According to RPBE//rev-vdW-DF2, C adatom overlayer on Ir(100) (lateral cell area: 1.19 nm²) (remark: the surface itself rearranges; lies above a mixture of thinner and denser layers in rev-vdW-DF2; may be far too high, as forms that rebuild the surface were set aside) has an adsorbate formation energy averaged over the layer, 13.4 nm⁻², with chemical potentials set by CH4(g) and H2(g) of 2.14 eV.